crystal; symmetry; functional; enthalpy of formation [eV per atom]
Ba3BiRuIrO9; Cc; r2SCAN; -1.96
HgFe2(AsO4)2(OH)2; P21/c; r2SCAN+U; -1.36
MgSb2Te4; R-3m; vdW-DF3-opt2; -0.32
Sc2BiAs; R-3m; r2SCAN+rVV10; -1.21
ScTi2N3; C2/m; r2SCAN; -2.02
YNb2Al4; I4/mmm; r2SCAN; -0.48
lithium fluorosulfonate (LiSO3F); C2/m; r2SCAN+rVV10; -1.96
Fe2Ni9Sb; P4/mmm; r2SCAN; -0.10
LiLa3Ti2O9; P2_1/c; r2SCANh; -3.56
Ca4NdO(BO3)3; Cm; r2SCAN+rVV10; -3.25
Al2VO5; C2/c; r2SCAN+U; -3.01
Sc5NbRu6; Immm; r2SCAN; -0.60
AgCd2AlTe4; I-4; r2SCAN; -0.50
BaZr6O13; P-1; r2SCANh; -3.65
Ag6HgBr8; Fm-3m; r2SCAN; -0.47
Hf3B4; Immm; r2SCAN; -0.92
NaFe3Al9; C2/m; r2SCAN; -0.15
Ta2Al4C5; R-3m; r2SCAN; -0.35
Ca5ZnO6; C2/m; r2SCAN; -2.90
Ca4ReN4; P-1; PBEsol; -0.87
MgGa2SiN4; Pmn21; r2SCAN+rVV10; -1.06
BiZr4Te3; Pmmn; r2SCAN; -0.89
Rb6Si10O23; Amm2; r2SCANh; -2.85
zircon-type gadolinium vanadate; -; r2SCAN+U; -3.18
Ba3AsP2; P-62m; HSE06; -1.18
ordered In0.5Ga0.5Bi; P-4m2; r2SCAN+rVV10; 0.05
Na4Sn2Bi5; P2/m; r2SCAN+rVV10; -0.14
nitrous oxide (N2O); Pnma; optB86b-vdW; -0.01
Ca2Cu(PO4)2; P-1; r2SCAN+U; -2.75
Sr2Cu2NpS5; C2/m; r2SCAN; -1.69
V3Fe4Ga; R-3m; OFR2; -0.22
Ta11Al4; P2/m; r2SCAN; -0.22